DFT results

formula, space group, system, functional, remark, result
IGZO, P2/m, "Pt_Ga, Ga and Zn ordered in rows, charge +2, spin 1/2, about C1 symmetry, nucleus: In with 6 O at 2.13 to 2.25 Å, 3.68 Å from the atom with the most spin", HSE06 hybrid DFT, "the sign means little, as η is near 1", indium-115 quadrupole coupling constant eQV_zz/h 158 MHz; EFG asymmetry parameter η 0.97
bixbyite indium sesquioxide, -, "Ga_In, charge +1, spin 1/2, on the In site with 6 O at a mean 2.18 Å, about C1 symmetry, nucleus: In with 6 O at 2.12 to 2.32 Å, 4.85 Å from the atom with the most spin", HSE06 hybrid DFT, -, indium-115 quadrupole coupling constant eQV_zz/h -101 MHz; EFG asymmetry parameter η 0.79; site spin magnetisation (Voronoi-cell integration) -0.001 electrons; s-orbital spin population in the atom's PAW sphere -0.002 electrons; atomic p spin population ρ_p (PAW sphere) -0.001 electrons; d contribution to the site's PAW-sphere spin magnetisation 0.002 electrons